Computed values

Within r2SCAN, a Σ17(410) GB in Mo is found to have a boundary energy of 2.162 J/m², an excess volume of 0.252 Å and a specific resistance of 0.794 fΩ m².